First-principles data

| Compound | Space group | Case | Method | Result |
|---|---|---|---|---|
| BaTlCsTe₃ | Cmcm | - | HSE06 | calculated band gap E_g 0.98 eV |
| Au₂TeS | Pmn2₁ | scheme: MBD-FI, parts: layers | PBE+MBD-FI | atomic volume (PBE+MBD-FI) 25.57 Å³ per atom; E_exf (PBE+MBD-FI) 22.4 meV/Å² |
| TcBr3 | Fddd | - | r2SCAN+rVV10 | largest atomic magnetic moment 1.53 Bohr magnetons; saturation magnetic polarisation J_s 0.22 T; magnitude of the spin polarization at the Fermi level 100 %; energy of the lowest non-ferromagnetic order relative to the ferromagnetic state 0.0 meV per magnetic atom |
| PdK₂F₄ | C2/m | - | r2SCAN | ρ 3.60 g/cm³; energy relative to the most stable decomposition products -30 meV/atom; E_coh per atom 3.72 eV atom⁻¹ |